Calculated properties

PBEsol gives Sc3CS2 (space group P-3m1) a 300 K nanowire resistivity for a square cross section 8 nm on a side of 40.8 micro-ohm cm.
PBEsol predicts that Au$_2$Be (space group I4/mmm, no. 139) has a 300 K nanowire resistivity for a square cross section 8 nm on a side of 16.9 micro-ohm cm.